Calculated properties

Calculations on Hg5S2Se2Te in I-4m2 with PBEsol yield a bulk modulus K of 53 GPa.

With SOGGA11-X, we obtain for a neutral V_{Si} center (site 7 of 10) in SnSi10C in Pm (48-atom cell) (remark: doubtful) a computed largest energy gap near the Fermi level of 1.290 eV, a computed occupied-unoccupied gap of 1.290 eV, a net magnetic moment of the simulation cell (spin only) of 2 μ_B and a maximum atom-resolved spin moment of 0.170 μ_B.

Calculations on Ta3Ru in Pm-3n with HSE06 yield a density of states N(E) averaged over approximately EF ± 0.4 eV of 0.473 states/eV per atom.

With HSE06, we obtain for the (10-11) surface of MoPd4 in R-3m (9.5 Å film) an E_vac − EF of 4.64 eV.

Calculations on a (110)-oriented surface of V3Ag2 in I4/mmm (4.2 Å film) with HISS yield a density of states N(E) averaged over approximately EF ± 0.2 eV of 0.553 states/eV per atom.

Calculations on CaAu5Ga2 in Immm with r2SCAN+SOC (remark: doubtful: it includes the strain energy of another functional's geometry) yield a ΔHf of -0.40 eV per atom.

Calculations on a (101)-oriented surface of Rb2TeCl2Br4 in I4/m (18.3 Å film) with HSEsol+SOC yield a computed bandgap of 2.71 eV.

Calculations on CrMo2C2 in C2/m with r2SCAN+rVV10 yield a total magnetic moment per atom of 0.41 μB/atom.

With vdW-DF2, we obtain for a (110)-oriented surface of Co2PtNi2Al5 in P4/mmm (4.0 Å film) (remark: doubtful: it includes the strain energy of another functional's geometry) a surface energy σ of 1.29 J/m2.

Calculations on a neutral V vacancy (site 1 of 4) in V8GaC4 in P-1 (26-atom cell) with r2SCAN+SOC yield a density of states N(E) averaged over approximately EF ± 0.4 eV of 0.678 states/eV per atom.

Calculations on Be2Si2As3P in Pm with rSCAN yield an enthalpy of mixing ΔH_mix from the Pmn21 end members BeSiP2 and BeSiAs2 of 2.094 meV atom⁻¹.

With LDA, we obtain for a F_{O} center (2-fold site) in PdHgRh2O6 in Cmmm (1 in 18) a density of states N(E) averaged over approximately EF ± 0.4 eV of 0.587 states/eV per atom.

Calculations on a (010) surface slab of CdNiF4 (about 10 Å thick ({110} on the underlying tetragonal axes), with Cl for the outermost F) with HSE06 yield a maximum atom-resolved spin moment of 1.796 μ_B.

Calculations on W2GaSi3 in P4mm with LDA yield a density of states N(E) averaged over approximately EF ± 0.4 eV of 0.323 states/eV per atom.

With HSE06, we obtain for a Ta_{Nb} center (site 1 of 2) in NbC in P6_3/mmc (1 in 24) a density of states N(E) averaged over approximately EF ± 0.4 eV of 0.319 states/eV per atom.

With r2SCAN, we obtain for a neutral In_{La} center in La3RhIn3Si2 in P31m (27-atom cell, from the pure elements) a defect formation enthalpy ΔHf of 2.36 eV.

Calculations on a neutral V_{N} center (next to 4 Hf, 1 Ti and 1 Zr) in Hf3Zr3Ti2N8 in Cm (48-atom cell) with r2SCAN yield an average displacement of first-nearest-neighbor atoms away from the defect site of 0.043 Å and a maximum host-atom displacement of 0.068 Å.

Calculations on the (101) surface of Rb2TeBr6 in I4/m (6.2 Å film) with PBEsol yield a valence band maximum below the vacuum level of 6.17 eV.

Calculations on a (100)-oriented surface of Ga3NP2 in I-4m2 (5.5 Å film) with SCAN yield an electron affinity of 4.71 eV.

Calculations on a (110)-oriented surface of CsPSSe2 in Immm (5.7 Å film) with HSE06 yield an average nearest-neighbor distance ⟨dNN⟩ of 2.445 Å, a slab thickness between the outermost nuclei of 2.845 Å and a shortest interatomic distance d_min of 2.130 Å.

With vdW-DF2, we obtain for a Co_{Ni} center in Ni2Si3 in P6_3/mmc (1 in 12) (remark: doubtful: it includes the strain energy of another functional's geometry) a ΔE_sub of -0.07 eV.

Calculations on Zn substituting for Ag in CaYAgCu in F-43m (1 in 8) with HSE06 yield a ΔE_sub of -0.05 eV.

With r2SCAN, we obtain for a Cd_{Mg} center in MgLaCuGa2 in I-4m2 (1 in 5) a density of states N(E) averaged over approximately EF ± 0.4 eV of 0.445 states/eV per atom.

Calculations on A15 Ta3Au in Pm-3n with WC yield a density of states N(E) averaged over approximately EF ± 0.4 eV of 1.109 states/eV per atom.